First-principles data

With r²SCAN, we obtain for ZrTi2Ga4 (I4/mmm) a logarithmic average phonon frequency ω_log in r2SCAN of 15.9 meV, a clean-limit London penetration depth (r2SCAN) of 60 nm, a clean-limit coherence length (r2SCAN) of 677 nm and a λ⟨ω²⟩ (r2SCAN) of 180 meV². Calculations on NiAs-type scandium monotelluride (P6₃/mmc) with r²SCAN yield a compression modulus of 67 GPa. With r²SCAN+DMFT at 600 K with a fixed double counting, paramagnetic, we obtain for ilmenite nickel titanate a DMFT gap in the paramagnetic phase of 3.8 eV, an instantaneous on-site magnetic moment m_inst (DMFT) of 1.861 Bohr magnetons and a long-lived local magnetic moment (DMFT) of 1.81 Bohr magnetons. With the RPA on a reaction (on r²SCAN's orbitals), we obtain for Co₂YSi₂ (I4/mmm) an energy released on reaction with solid S (RPA) of 2.65 eV per S atom. With r²SCAN+U, we obtain for Li2Mn(CO3)(PO4) (P-1) a shear modulus G of 24 GPa and an elastic modulus (E) of 63 GPa. With r²SCAN+rVV10, we obtain for the (110) CsNa₃P₄O₁₂·4H₂O surface (Imm2) a surface energy per unit area of 0.41 J/m2. With r²SCAN, we obtain for AlFe₃C (R-3m) a net magnetic moment μ of 0.00 μ_B/atom. Calculations on Ta₂Ti₆Sr₃O₂₁ (P6₃/mcm) with r²SCAN+U (remark: the magnetic order is undecided) yield a net magnetic moment μ of 0.06 μ_B/atom.